Calculated properties

## As substituting for Si at the Σ7 (321)[-111] symmetric tilt grain boundary in diamond-cubic Si, q = 0, boundary area per solute 1.66 nm²
PBEsol results
remark: not checked against measurements; a carrier is delocalized, so it depends on the cell's size
segregation energy from a substitutional site in bulk Si (negative if bound) (most stable site): -0.23 eV